{"compound": "PtSiTi", "space_group": "P6_3mc", "system": "neutral Pt on the Si site (PtSi), relative to the pure elements, supercell of 36 atoms", "method": "DFT-PBEsol", "energy of formation [eV]": 1.25}
{"compound": "SnGe6Si9", "space_group": "Pm", "system": "neutral Sn-on-Si antisite (site 2 of 9), 32-atom cell, from the pure elements", "method": "r²SCAN+SOC", "remark": "doubtful: it includes the strain energy of another functional's geometry", "energy of formation [eV]": 0.55}
{"compound": "HfZrMoZn", "space_group": "P4mm", "system": "neutral Zn vacancy, 32-atom cell, from the pure elements", "method": "r²SCAN+SOC", "remark": "doubtful: it includes the strain energy of another functional's geometry", "energy of formation [eV]": 1.87}
{"compound": "ordered CdSe0.8Te0.2", "space_group": "I-4", "system": "neutral Cd-site vacancy (VCd) (next to 4 Se), relative to the pure elements, supercell of 30 atoms", "method": "SevenNet-0+D3(BJ) (machine-learned potential)", "energy of formation [eV]": 2.22}
{"compound": "CaSiZn", "space_group": "P6_3/mmc", "system": "neutral Ca-site vacancy (VCa), relative to the pure elements, supercell of 54 atoms", "method": "DFT-HSE06", "remark": "doubtful: it includes the strain energy of another functional's geometry", "energy of formation [eV]": 3.24}
{"compound": "ordered In0.75Al0.25Sb", "space_group": "Amm2", "system": "neutral Sb-site vacancy (VSb) (next to 2 Al and 2 In), relative to the pure elements, supercell of 32 atoms", "method": "MACE-MPA-0 (machine-learned potential)", "energy of formation [eV]": 2.42}
{"compound": "InMgSc2", "space_group": "Fm-3m", "system": "neutral Mg-site vacancy (VMg), relative to the pure elements, supercell of 32 atoms", "method": "DFT (LDA)", "remark": "doubtful: it includes the strain energy of another functional's geometry", "energy of formation [eV]": 1.20}
{"compound": "ordered TiIn0.5Ga0.5", "space_group": "P4/mmm", "system": "neutral Ti-site vacancy (VTi), relative to the pure elements, supercell of 32 atoms", "method": "DFT-PBEsol", "energy of formation [eV]": 1.65}
{"compound": "Al6PAs3Sb2", "space_group": "Pm", "system": "neutral As vacancy (site 2 of 3), 24-atom cell, from the pure elements", "method": "DFT-r2SCAN", "energy of formation [eV]": 3.96}
{"compound": "Zr3NbCo8", "space_group": "Cm", "system": "neutral Zr-on-Co antisite (site 4 of 4), 36-atom cell, from the pure elements", "method": "DFT-PBEsol", "energy of formation [eV]": 1.23}
{"compound": "Co6CuNi3", "space_group": "Amm2", "system": "neutral Ni-site vacancy (VNi) (next to 8 Co, 2 Cu and 2 Ni), relative to the pure elements, supercell of 30 atoms", "method": "r²SCAN+rVV10", "remark": "doubtful: it includes the strain energy of another functional's geometry", "energy of formation [eV]": 1.85}
{"compound": "Zr2NiAu3Al2", "space_group": "P3m1", "system": "neutral C interstitial, 32-atom cell, from the pure elements", "method": "SevenNet-0 (machine-learned potential)", "energy of formation [eV]": 1.02}